an isolated pair of neutral Se and Nb atoms, lowest electronic state found, head-on collision, by centre-of-mass energy
functional: scalar-relativistic CCSD(T)
remark: not checked against measurements; less sure, as one determinant describes the pair poorly
distance of closest approach (at 100 eV): 1.124 Å

two-atom system of uncharged Na and Cu in free space, lowest electronic state found, head-on collision, by centre-of-mass energy
functional: scalar-relativistic LDA
remark: not checked against measurements
distance of closest approach (at 1 eV): 1.648 Å
distance of closest approach (at 3 eV): 1.521 Å
distance of closest approach (at 10 eV): 1.306 Å
distance of closest approach (at 30 eV): 1.089 Å
distance of closest approach (at 100 eV): 0.855 Å
distance of closest approach (at 300 eV): 0.632 Å

two-atom system of uncharged P and Ba in free space, lowest electronic state found, head-on collision, by centre-of-mass energy
functional: scalar-relativistic r2SCAN
remark: not checked against measurements
distance of closest approach (at 1000 eV): 0.575 Å
distance of closest approach (at 3000 eV): 0.3869 Å

two-atom system of uncharged Al and Rh in free space, lowest electronic state found, head-on collision, by centre-of-mass energy
functional: scalar-relativistic MP2
remark: not checked against measurements
distance of closest approach (at 1 eV): 1.591 Å
distance of closest approach (at 3 eV): 1.533 Å
distance of closest approach (at 10 eV): 1.402 Å
distance of closest approach (at 30 eV): 1.221 Å
distance of closest approach (at 100 eV): 0.987 Å
distance of closest approach (at 300 eV): 0.751 Å

two-atom system of uncharged Sb and Bi in free space, lowest electronic state found, head-on collision, by centre-of-mass energy
functional: scalar-relativistic PBE0
remark: not checked against measurements; lacks spin-orbit coupling, which matters here
distance of closest approach (at 1 eV): 2.076 Å
distance of closest approach (at 3 eV): 1.994 Å
distance of closest approach (at 10 eV): 1.821 Å
distance of closest approach (at 30 eV): 1.591 Å
distance of closest approach (at 100 eV): 1.304 Å

two-atom system of uncharged He and I in free space, lowest electronic state found, head-on collision, by centre-of-mass energy
functional: scalar-relativistic CCSD(T)
remark: not checked against measurements
distance of closest approach (at 1 eV): 1.987 Å
distance of closest approach (at 3 eV): 1.642 Å
distance of closest approach (at 10 eV): 1.268 Å
distance of closest approach (at 30 eV): 0.970 Å
distance of closest approach (at 100 eV): 0.699 Å
distance of closest approach (at 300 eV): 0.4748 Å

two-atom system of uncharged V and Zr in free space, lowest electronic state found, head-on collision, by centre-of-mass energy
functional: scalar-relativistic ωB97M-V
remark: not checked against measurements
distance of closest approach (at 1 eV): 1.655 Å
distance of closest approach (at 3 eV): 1.577 Å
distance of closest approach (at 10 eV): 1.431 Å
distance of closest approach (at 30 eV): 1.248 Å
distance of closest approach (at 100 eV): 1.016 Å
distance of closest approach (at 300 eV): 0.802 Å

two-atom system of uncharged Os and Au in free space, lowest electronic state found, head-on collision, by centre-of-mass energy
functional: scalar-relativistic r2SCAN
remark: not checked against measurements
distance of closest approach (at 300 eV): 1.016 Å
distance of closest approach (at 1000 eV): 0.780 Å
distance of closest approach (at 3000 eV): 0.590 Å